Y₄SiTe₂S (#10) by r²SCAN+rVV10 => optical dielectric constant (real part, 633 nm) 4.1, absorptive part ε2 of the complex permittivity for 633 nm light 9.0